Computed values

r²SCAN gives Mn diffusion along the Σ11 [1-10] symmetric tilt boundary with a (113) boundary plane in fcc Rh (remark: this method missed its lab check) an Em of the Mn–vacancy complex on Rh sites, ∥ [1-10] of 0.93 eV, an Em of the Mn–vacancy complex on Rh sites, ∥ [33-2] of 1.85 eV, an activation energy for migration of the Mn interstitial or interstitialcy along [1-10] of 1.73 eV and an activation energy for migration of the Mn interstitial or interstitialcy along [33-2] of 1.73 eV.